Simulation summary

## ScIn(BO3)2(10-14) slab in R-3, top layer a half layer of O, then a half layer of O and ScInB2O2
r²SCAN results
occupied surface-state energy relative to the VBM: 0.54 eV
offset of the empty surface band minimum below the bulk CBM: 0.40 eV
directionally averaged tensile surface stress: 1.6 N/m

## usovite (Ba2CaMgAl2F14), (310) slab, top layer 3 F, then 2 F
r²SCAN results
occupied surface-state energy relative to the VBM: 1.19 eV
offset of the empty surface band minimum below the bulk CBM: 0.39 eV
directionally averaged tensile surface stress: 1.1 N/m

## Ca2V2O7(O2) in C2/c, (110) slab, top layer 2 O, then CaO2
r²SCAN results
occupied surface-state energy relative to the VBM: 0.26 eV
offset of the empty surface band minimum below the bulk CBM: 0.19 eV
directionally averaged tensile surface stress: -0.2 N/m

## Ba5CaTe6(010) slab in C2/m, top layer 2 Ba, then 2 Te
r2SCAN+rVV10 results
occupied surface-state energy relative to the VBM: 0.39 eV
directionally averaged tensile surface stress: 0.4 N/m

## Sr5V3O13(10-11) slab in P63/m, top layer a half layer of O, then a half layer of Sr, O, a half layer of O and SrVO
r²SCAN results
occupied surface-state energy relative to the VBM: 0.28 eV
directionally averaged tensile surface stress: 0.0 N/m

## Sc2V3O8(010) slab in P-1, top layer O, then O and ScV
r2SCAN+U results
occupied surface-state energy relative to the VBM: 0.24 eV
directionally averaged tensile surface stress: 1.5 N/m

## Rb2NaMoF6 in Fm-3m, (110) surface, ending in 2 F over Rb2NaMoF2
r2SCAN+U results
occupied surface-state energy relative to the VBM: 0.77 eV
offset of the empty surface band minimum below the bulk CBM: 0.36 eV
directionally averaged tensile surface stress: -0.2 N/m

## Ca2NI(0001) slab in P63/mmc, top layer a half layer of I, then Ca
r²SCAN results
occupied surface-state energy relative to the VBM: 0.13 eV
offset of the empty surface band minimum below the bulk CBM: 0.35 eV
directionally averaged tensile surface stress: 0.9 N/m

## BaZnS2(101) slab in Pnma, top layer Ba, then Zn
r2SCAN+rVV10 results
occupied surface-state energy relative to the VBM: 0.25 eV
directionally averaged tensile surface stress: -0.3 N/m

## LaBN2(010) slab in P-1, top layer N, then B
r²SCAN results
occupied surface-state energy relative to the VBM: 0.87 eV
offset of the empty surface band minimum below the bulk CBM: 0.18 eV
directionally averaged tensile surface stress: -0.8 N/m

## La(SO4)Cl(010) slab in P21/c, top layer O (out of SO2), then Cl, SO (out of SO2), O, O, La, La, O, O and SO2
r²SCAN results
occupied surface-state energy relative to the VBM: 0.72 eV
offset of the empty surface band minimum below the bulk CBM: 0.14 eV
directionally averaged tensile surface stress: 1.2 N/m

## CsDyMo2O8(10-1) slab in P2/c, top layer a half layer of O, then O
r²SCAN results
remark: 4f levels left out
occupied surface-state energy relative to the VBM: 0.18 eV
directionally averaged tensile surface stress: 0.4 N/m

## CrTiTaO6(100) slab in P42nm, top layer 3 O, then CrTiTa
r2SCAN+U results
occupied surface-state energy relative to the VBM: 0.41 eV
directionally averaged tensile surface stress: 0.4 N/m

## Pr2O2Te in I4/mmm, (103) surface, ending in O over Pr2Te
r²SCAN results
remark: 4f levels left out
occupied surface-state energy relative to the VBM: 0.58 eV
directionally averaged tensile surface stress: 1.5 N/m

## K3Zr(SO4)F5·H2O(021) slab in P21/c, top layer H (out of K2FH), then O (out of OF), K, H, F (out of OF), OF, KOF, OF, K2F (out of K2FH) and S
r²SCAN results
occupied surface-state energy relative to the VBM: 0.27 eV
offset of the empty surface band minimum below the bulk CBM: 0.11 eV
directionally averaged tensile surface stress: 0.2 N/m

## Ba3(BO3)2 in R-3c, (10-11) surface, ending in O over BaBO
r²SCAN results
occupied surface-state energy relative to the VBM: 0.44 eV
directionally averaged tensile surface stress: -1.0 N/m